DFT results

amorphous InGaZnO4, Zn atom (bonded to 4 O; 3.88 Å from the defect) at interstitial H (charge -1; as a hydroxyl; nearest metals Zn at 2.5 Å, Zn at 2.5 Å, Ga at 2.7 Å, In at 2.9 Å and Ga at 3.0 Å) | DFT-r2SCAN (remark: not checked against measurements; a learned potential made the glass; it may ionize in a larger cell; metals trap two of the electrons, and in HSE06 such forms are almost never as stable as charge +1; without the cell's charged background, about 0.2 eV higher per unit of positive charge; with the core hole its sign may differ) | Zn 1s binding energy shift in the initial-state approximation, relative to the Zn mean in the pristine film -0.11 eV | Zn 1s BE shift (initial state only, same atom, defective minus pristine) -0.02 eV
a-InZnO (In:Zn = 1:1), Zn atom (bonded to 3 O; to 4 O without the defect; 1.76 Å from the defect) at an O vacancy (charge 0; the missing O was bonded to 3 In and 1 Zn; nearest metals Zn at 1.8 Å, In at 2.0 Å, In at 2.5 Å, In at 2.7 Å and Zn at 2.8 Å) | DFT-r2SCAN (remark: not checked against measurements; a learned potential made the glass; with the core hole its sign may differ) | Zn 1s binding energy shift in the initial-state approximation, relative to the Zn mean in the pristine film 0.66 eV | Zn 1s BE shift (initial state only, same atom, defective minus pristine) 0.86 eV
amorphous 2:2:1 indium-gallium-zinc oxide, Zn atom (bonded to 4 O; 3.61 Å from the defect) at interstitial H (charge -1; as a hydroxyl; nearest metals Ga at 2.3 Å, In at 2.4 Å, In at 2.4 Å, Zn at 2.5 Å and Ga at 2.5 Å) | DFT-r2SCAN (remark: not checked against measurements; a learned potential made the glass; it may ionize in a larger cell; metals trap two of the electrons, and in HSE06 such forms are almost never as stable as charge +1; without the cell's charged background, about 0.2 eV higher per unit of positive charge; with the core hole its sign may differ) | Zn 1s binding energy shift in the initial-state approximation, relative to the Zn mean in the pristine film -0.51 eV | Zn 1s BE shift (initial state only, same atom, defective minus pristine) 0.01 eV
amorphous 1:1:2 indium-gallium-zinc oxide, Zn atom (bonded to 5 O; 3.22 Å from the defect) at an O vacancy holding two H (charge +2; as one H on metal and a hydroxyl; the missing O was bonded to 2 In and 2 Zn; nearest metals Zn at 1.8 Å, In at 2.1 Å, In at 2.4 Å, Zn at 3.0 Å and Ga at 3.4 Å) | DFT-r2SCAN (remark: not checked against measurements; a learned potential made the glass; without the cell's charged background, about 0.2 eV higher per unit of positive charge; with the core hole its sign may differ) | Zn 1s binding energy shift in the initial-state approximation, relative to the Zn mean in the pristine film 0.17 eV | Zn 1s BE shift (initial state only, same atom, defective minus pristine) -0.01 eV